First-principles data

We ran DFT (r2SCAN) on a near-interface Si dangling bond (three N neighbours) with an extra O, Si3N4 on polar-face GaN (1.0 Å into amorphous Si3N4 from interface 2 (N face, (000-1), of GaN)) (remark: one site in one model; a lower structure may be missing; the passivant also bonds to other atoms; its rebonding leaves an atom further out short of a bond; the same calculation in HSE06 missed its lab check) and found that its +1/-1 trap level above the GaN valence band edge is 1.16 eV.
When an O atom (bonded to 2 In, 1 Ga and 1 Zn; 3.73 Å from the defect) at interstitial H (charge +1; as a hydroxyl; nearest metals Ga at 2.3 Å, In at 2.6 Å, In at 2.7 Å, In at 2.9 Å and In at 2.9 Å) in amorphous In-Ga-Zn oxide (In:Ga:Zn = 2:3:1) is calculated with DFT (r2SCAN) (remark: not checked against measurements; a learned potential made the glass; without the cell's charged background, about 0.2 eV higher per unit of positive charge; with the core hole its sign may differ), the initial-state O 1s binding energy relative to the average for oxygen in the defect-free film is -0.08 eV and the initial-state chemical shift of the O 1s XPS binding energy from the same atom's defect-free value is 0.09 eV.
We ran r2SCAN+rVV10 on initially bare wurtzite ZnO(10-10), after adsorbing 11.9 H per nm² (1.34 nm² cell) (remark: a rebuilt layer, which a real surface needn't reach) and found that its number of broken back bonds per cell is 13.
We ran DFT-LDA on perovskite KNbO3 ((110) film at 0% biaxial strain, space group R3m, pseudocubic axes a ≤ b) (remark: the same calculation in r2SCAN+rVV10 missed its lab check; the cell is polar, so this may be a frozen ferroelectric's response; one mode may be slightly unstable; r2SCAN+rVV10 missed a lab check of how strain shifts anatase's soft mode) and found that its frequency of the soft mode polarized along a is 160 1/cm, its wavenumber of the soft transverse optical phonon polarised along b is 160 1/cm, its polar soft-mode frequency ω_SM along c is 159 1/cm, its Δε_soft/ε_ion along a is 0.72, its relative weight of the soft mode in the phonon part of the permittivity (E ∥ b) is 0.72 and its soft-mode fraction of the ionic dielectric constant along c is 0.74.
We ran r2SCAN+rVV10 on initially bare WO3(001) (monoclinic phase) + 3.7 HF/nm² adsorbed (1.08 nm² surface cell) and found that its ΔV_vac relative to the unmodified surface, referenced to the bulk-like potential in the slab interior is 0.09 eV.
When the Al–vacancy pair in diamond (carbon) (charge 0, spin 1/2, about Cs symmetry, nucleus: C with 3 C at 1.51 to 1.53 Å and 1 Al at 1.98 Å, 4.04 Å from the atom with the most spin) is calculated with r2SCAN on HSE06 geometries, the net unpaired spin inside the atomic Voronoi polyhedron is 0.163 electrons.
When the etch step (*N)2SiF2 + HF(g) → (*N)SiF3 + *NH (HF breaking the Si-N back bond, with a neighbouring group of the surface as the proton's relay; once the site has reacted with 1 HF) on amorphous Si3N4 surface terminated with 4.3 NH2 and 4.3 NH per nm² (Si site with initial bond lengths Si-F 1.59, 1.61 Å and Si-N 1.73, 1.75 Å, breaking the 1.73 Å bond, 1.16 nm² cell) is calculated with r2SCAN+rVV10 (remark: its edge-sharing tetrahedra may be unusually reactive; one patch of a glass that a learned potential made; one site of one small amorphous model; the surface is metastable, as it has a lower form), the length of the newly formed Si–F bond in the product is 1.58 Å, the d(N–H), shorter of the two new bonds, product is 1.01 Å and the interatomic distance of the longer newly formed N-H bond in the product is 1.02 Å.
When the reaction In(dmae)* + 2 F* → In vacancy + InF2(dmae)(g) (dmae = 2-dimethylaminoethoxide) at a top In atom (originally bonded to 3 O and 3 F) on fluorinated bixbyite In2O3(111) with 3.4 F/nm² (1.78 nm² surface cell) is calculated with rev-vdW-DF2//r2SCAN+rVV10 (remark: not checked against measurements), the energy cost of releasing the etch product from the surface into the gas phase is 5.36 eV.
When substitutional Mn on the Si site in 3C-silicon carbide (3C polytype, q = -2, S = 5/2, ~T_d) is calculated with hybrid DFT (HSE06), the sum of C atomic spin populations is 0.32 electrons, the sum of Mn atomic spin populations is 4.30 electrons and the sum of Si atomic spin populations is 0.38 electrons.
When substitutional N on the O site neighboring substitutional N on the O site in cassiterite (stannic oxide) (+2 charge state, S = 1, near-C1 symmetry) is calculated with DD-PBE0 on HSE06 geometries, the sum of N atomic spin populations is 1.64 electrons, the sum of O atomic spin populations is 0.23 electrons and the sum of Sn atomic spin populations is 0.13 electrons.
We ran RPBE//rev-vdW-DF2 on W(C6H6)* → W* + C6H6* on the W(110) surface (remark: this method puts whole depositions too far uphill; an adsorbate's ring lies on the surface, and has nearly left its metal) and found that its reaction energy relative to isolated adsorbed species, without coadsorbate interactions is -0.19 eV.
When the gas-phase reaction AlMeCl2(NMe3) → AlMeCl2 + NMe3 is calculated with a collision-limit estimate on ωB97M(2)//PBE0-D3(BJ) (remark: not checked against measurements), the maximum possible log10 k∞ at 200 °C, k∞ in s⁻¹ is 1.9, the maximum possible log10 k∞ at 300 °C, k∞ in s⁻¹ is 4.9 and the maximum possible log10 k∞ at 400 °C, k∞ in s⁻¹ is 6.9.